BaRh₂Sb in No. 166, (101̄0) face, film thickness 6.5 Å / PBEsol / surface energy per unit area 1.31 J m-2
Ir₃RhIn₄ in No. 139, (100) face, film thickness 11.4 Å / MACE-MPA-0 (machine-learned potential) / surface energy per unit area 1.07 J m-2
CsNaCd₂Sb₂ in No. 164, (112̄0) face, film thickness 7.3 Å / PBEsol / surface energy per unit area 0.38 J m-2
Nb₄N₅ in No. 87, (100) face, film thickness 13.7 Å / PET-OMAD-S (machine-learned potential) / surface energy per unit area 1.89 J m-2
WTiO₄ in No. 26, (110) face, film thickness 7.2 Å / BLYP (remark: doubtful: it includes the strain energy of another functional's geometry) / surface energy per unit area 0.52 J m-2
CoPt₃Ni₃ in No. 160, (112̄0) face, film thickness 4.0 Å / r²SCAN (remark: doubtful: it includes the strain energy of another functional's geometry) / surface energy per unit area 2.13 J m-2
CdGaNO in Pca21, (010) surface, 13.8 Å film / SevenNet-l3i5 (machine-learned potential) / surface energy per unit area 0.74 J m-2
GaO in Imm2, (110) surface, 8.6 Å film / r2SCAN+rVV10 (remark: doubtful: it includes the strain energy of another functional's geometry) / surface energy per unit area 2.22 J m-2
YbPd₂Si in No. 62, (010) face, film thickness 10.3 Å / PET-OMat-S (machine-learned potential) / surface energy per unit area 1.62 J m-2
NbWMo4 in Cmm2, (100) surface, 6.3 Å film / PET-MAD-S 1.6 (machine-learned potential) / surface energy per unit area 3.40 J m-2
Sc₂IrO₆ in No. 136, (001) face, film thickness 9.3 Å / HSEsol+SOC (remark: doubtful: it includes the strain energy of another functional's geometry) / surface energy per unit area 1.55 J m-2
In5Bi in R32, (10-10) surface, 6.6 Å film / r²SCAN (remark: doubtful: the cells may differ in a second way, such as a distortion that only some of them made, so their differences needn't come from the stated change) / surface energy per unit area 0.28 J m-2
Ta3Mo in P4/nmm, (101) surface, 9.4 Å film / HSE12s (remark: doubtful: it includes the strain energy of another functional's geometry) / surface energy per unit area 3.07 J m-2
CdHg₂Se₃ in No. 9, (010) face, film thickness 19.5 Å / mBEEF (remark: doubtful: it includes the strain energy of another functional's geometry) / surface energy per unit area 0.21 J m-2
Mg₇In₂Ga₂ in No. 12, (100) face, film thickness 10.3 Å / HSE06 (remark: doubtful: it includes the strain energy of another functional's geometry) / surface energy per unit area 0.72 J m-2
YRh₃P in No. 107, (100) face, film thickness 3.9 Å / HSE06 (remark: doubtful: it includes the strain energy of another functional's geometry) / surface energy per unit area 1.69 J m-2
MgY₂Au in No. 123, (110) face, film thickness 7.8 Å / HSE06 (remark: doubtful: it includes the strain energy of another functional's geometry) / surface energy per unit area 1.07 J m-2
Ti₂ZnN in No. 63, (001) face, film thickness 6.2 Å / LDA / surface energy per unit area 2.31 J m-2
AuInTe₂ in No. 121, (001) face, film thickness 20.7 Å / HSEsol (remark: doubtful: it includes the strain energy of another functional's geometry) / surface energy per unit area 0.06 J m-2
TiCo₂P₂ in No. 164, (112̄0) face, film thickness 5.4 Å / LDA (remark: doubtful: it includes the strain energy of another functional's geometry) / surface energy per unit area 2.50 J m-2
URuB₄ in No. 65, (010) face, film thickness 4.7 Å / HSE06 (remark: doubtful: it includes the strain energy of another functional's geometry) / surface energy per unit area 3.10 J m-2
CoNi2Sn4 in C2/m, (110) surface, 3.8 Å film / MACE-MPA-0 (machine-learned potential) / surface energy per unit area 1.00 J m-2
Hf2CoAu in P21/m, (010) surface, 6.2 Å film / HSEsol (remark: doubtful: it includes the strain energy of another functional's geometry) / surface energy per unit area 2.23 J m-2
Np₂Ni₂In in No. 127, (100) face, film thickness 7.0 Å / vdW-DF2 (remark: not the ground state; doubtful: it includes the strain energy of another functional's geometry) / surface energy per unit area 1.01 J m-2